Simulation summary

- α-aluminium oxide (space group R3̄c), Tc atom occupying an Al lattice site (Tc_Al), total spin moment of 1 μB in the +3 charge state and 2 μB in the +2 charge state: r²SCAN (remark: one charge would lose its carrier to a band; such values missed their lab check) ħω_eff, charge state q = +3, along the +3/+2 configuration coordinate 65 meV, structural relaxation energy of the q = +2 state from the atomic positions of the q = +3 state 0.94 eV, dimensionless Huang–Rhys coupling constant S for the defect relaxing in charge state +2 from its charge +3 geometry 12, ħω_eff, charge state q = +2, along the +3/+2 configuration coordinate 68 meV, full width at half maximum of the emission band at 0 K for electron capture at charge +3 0.67 eV
- zinc-blende GaAs (space group F-43m), Mg on Ga's site next to interstitial H, net spin 1 μB at charge -1 and 0 μB at charge -2, in a metastable form at charge -1: HSE06 (remark: one charge is never the lowest (negative U); the pair isn't bound at some charges; depends on the cell's size; such values missed their lab check) ħω_eff, charge state q = -1, along the -1/-2 configuration coordinate 10 meV, structural relaxation energy of the q = -2 state from the atomic positions of the q = -1 state 0.15 eV, dimensionless Huang–Rhys coupling constant S for the defect relaxing in charge state -2 from its charge -1 geometry 10, ħω_eff, charge state q = -2, along the -1/-2 configuration coordinate 14 meV, full width at half maximum of the emission band at 0 K for electron capture at charge -1 0.13 eV
- rutile titania, Fe atom occupying a Ti lattice site (Fe_Ti), total spin moment of 4 μB in the +2 charge state and 3 μB in the +1 charge state: DD-r²SCAN (remark: one charge is never the lowest (negative U); the spin is unsure; depends on the cell's size; such values missed their lab check) ħω_eff, charge state q = +2, along the +2/+1 configuration coordinate 31 meV, structural relaxation energy of the q = +1 state from the atomic positions of the q = +2 state 0.99 eV, dimensionless Huang–Rhys coupling constant S for the defect relaxing in charge state +1 from its charge +2 geometry 24, ħω_eff, charge state q = +1, along the +2/+1 configuration coordinate 34 meV, full width at half maximum of the emission band at 0 K for electron capture at charge +2 0.52 eV
- cubic Y2O3 (space group Ia-3), Fe on Y's site, on the Y site with 6 O neighbours at a mean 2.28 Å, net spin 3 μB at charge +2 and 4 μB at charge +1: r²SCAN (remark: a lower electronic state was found; such values missed their lab check) ħω_eff, charge state q = +2, along the +2/+1 configuration coordinate 38 meV, structural relaxation energy of the q = +1 state from the atomic positions of the q = +2 state 1.26 eV, dimensionless Huang–Rhys coupling constant S for the defect relaxing in charge state +1 from its charge +2 geometry 33, ħω_eff, charge state q = +1, along the +2/+1 configuration coordinate 33 meV
- zinc-blende ZnS, vacant Zn site (Va_Zn), total spin moment of 0 μB in the 0 charge state and 1 μB in the -1 charge state: DD-r²SCAN (remark: one charge is never the lowest (negative U); one vibration describes it poorly; such values missed their lab check) ħω_eff, charge state q = 0, along the 0/-1 configuration coordinate 44 meV, dimensionless Huang–Rhys coupling constant S for the defect relaxing in charge state -1 from its charge 0 geometry 88, ħω_eff, charge state q = -1, along the 0/-1 configuration coordinate 29 meV
- zircon-type ZrSiO₄, N atom occupying an O lattice site (N_O), overall spin moment 1 μB when the defect charge is +2, 0 μB when it is +1, metastable arrangement when it is +1: r²SCAN (remark: one charge is never the lowest (negative U); the same atoms are lower as another defect; such values missed their lab check) ħω_eff, charge state q = +2, along the +2/+1 configuration coordinate 48 meV, structural relaxation energy of the q = +1 state from the atomic positions of the q = +2 state 1.20 eV, dimensionless Huang–Rhys coupling constant S for the defect relaxing in charge state +1 from its charge +2 geometry 21, ħω_eff, charge state q = +1, along the +2/+1 configuration coordinate 50 meV, full width at half maximum of the emission band at 0 K for electron capture at charge +2 0.64 eV
- rutile stannic oxide, Al atom occupying a Sn lattice site (Al_Sn), total spin moment of 1 μB in the 0 charge state and 0 μB in the -1 charge state: HSE06 (remark: such values missed their lab check) ħω_eff, charge state q = 0, along the 0/-1 configuration coordinate 30 meV, structural relaxation energy of the q = -1 state from the atomic positions of the q = 0 state 1.27 eV, dimensionless Huang–Rhys coupling constant S for the defect relaxing in charge state -1 from its charge 0 geometry 31, ħω_eff, charge state q = -1, along the 0/-1 configuration coordinate 35 meV, full width at half maximum of the emission band at 0 K for electron capture at charge 0 0.55 eV